Computed values

(001) Ag4As2Ba surface in No. 136, 10.7 Å thin film; HSE06; density of states N(E) averaged over approximately E_F ± 0.2 eV 0.176 states/eV per atom
(110) Ni3Ti5 surface in No. 123, 8.4 Å thin film; PBEsol; density of states N(E) averaged over approximately E_F ± 0.2 eV 1.157 states/eV per atom
(11-20) NiAs-type NbS surface in No. 194, 9.8 Å thin film; SG4; density of states N(E) averaged over approximately E_F ± 0.2 eV 0.771 states/eV per atom
(10-10) PtTe surface in No. 194, 7.3 Å thin film; r2SCAN; density of states N(E) averaged over approximately E_F ± 0.2 eV 0.521 states/eV per atom